Simulation summary

crystal; system; functional; remark; infrared intensity gained (per cell, as that of one line of the same height) [km/mol]
otherwise H-saturated Si(110) surface; gain peak (mostly the symmetric Ge-H stretch of GeH3 bonded to Ge) in the infrared difference spectrum (after less before, reacting groups only, field normal to the surface, 20 cm-1 line width) of the step Ge2H6(g) → Ge2H5* + H* (at two bonded surface atoms (bare Si and bare Si)), 1.3 nm² cell; r²SCAN+rVV10; "not checked against measurements; the product may have lower forms"; 62
amorphous SiO2 surface with 4.1 OH groups per nm²; gain peak (mostly the bend of OH bonded to Si) in the infrared difference spectrum (after less before, reacting groups only, field normal to the surface, 20 cm-1 line width) of the step (O)2Hf(NEtMe)2* + H2O → (O)2Hf(NEtMe)(OH)* + HNEtMe (earlier: Hf(NEtMe)4 binds at O-H and loses NEtMe as HNEtMe, then the grafted group loses NEtMe as HNEtMe to another O-H), 1.5 nm² cell; r²SCAN+rVV10; "not checked against measurements; one small patch, and a learned potential made the glass; the product may have lower forms"; 30